- La2PtSi3 (space group Pmm2): HSE06 hybrid DFT theoretical bandgap energy 0.00 eV
- In4P3As (space group P3m1, no. 156), +2.4% uniaxial strain parallel to [0001]: r2SCAN meta-GGA theoretical bandgap energy 0.53 eV
- SnGeO4 (space group Pmmm, no. 47): optB86b-vdW theoretical bandgap energy 1.04 eV
- InAl3As2Sb2 (space group R3m, no. 160): r2SCAN+rVV10 theoretical bandgap energy 0.79 eV
- Mg3ZnSe2Te2 (space group Amm2, no. 38): DFT-LDA theoretical bandgap energy 1.24 eV
- Li7O2Cl3 (space group I4/mmm, no. 139): PBEsol+D3(BJ) theoretical bandgap energy 4.93 eV
- zinc blende InSb (space group F-43m, no. 216), +1.2% uniaxial strain parallel to [110]: HISS+SOC theoretical bandgap energy 0.41 eV [lab value: unstrained InSb (sphalerite, F-43m): band gap = 0.18 eV (at Γ)]
- chalcopyrite ZnSiSb2: DD-RSH-CAM theoretical bandgap energy 1.07 eV
- AlBN2 (space group P-4m2, no. 115), [100], [001] shear strain component = +1.5%: RS-DDH theoretical bandgap energy 4.80 eV
- CsBaF3 (space group R3c, no. 161): PBE0+SOC theoretical bandgap energy 8.25 eV
- Ca2SSe (space group R-3m, no. 166): HSE06 hybrid DFT theoretical bandgap energy 3.12 eV
- Ge3Si3C2 (space group Pmm2, no. 25), P = 4.5 GPa: N12 theoretical bandgap energy 0.00 eV
- ZrTi2Se6 (space group P-3m1, no. 164): r2SCAN-L theoretical bandgap energy 0.00 eV
- Na4OI2 (space group I4/mmm, no. 139): HSE06 hybrid DFT theoretical bandgap energy 3.68 eV
- Mg3Hf2ZrPd6 (space group Immm): HSE06 hybrid DFT theoretical bandgap energy 0.00 eV
- GaAl4N2As3 (space group R3m, no. 160), under biaxial strain of +0.75% in the (0001) plane: r2SCAN meta-GGA theoretical bandgap energy 0.00 eV